DFT results

| compound | symmetry | system | functional | remark | result | lab value |
|---|---|---|---|---|---|---|
| delafossite AgInO2 | - | antimony substituting for silver, 1 in 7 | DFT (LDA) | doubtful: the moment doesn't fit the electron count, so bands are partly filled on this k-mesh | calculated largest energy gap near the Fermi level 0.772 eV; calculated ε(lowest unoccupied) − ε(highest occupied) 0.000 eV | undoped AgInO2 (α, delafossite, R-3m): band gap = 1.9 eV |
| Pd2Se3 | Cmcm | sheet, 2 layers | HSEsol | - | CBM depth below vacuum 4.36 eV | - |
| SrPd6Si4 | P-6m2, no. 187 | neutral oxygen at an interstitial site, 33-atom cell, from the pure elements | DFT-r2SCAN | - | energy of formation -2.12 eV | - |
| SrMg6Al2 | P4/mmm, no. 123 | neutral strontium on the magnesium site (site 1 of 3), 72-atom cell, from the pure elements | AM05 | doubtful: it includes the strain energy of another functional's geometry | energy of formation 0.65 eV | - |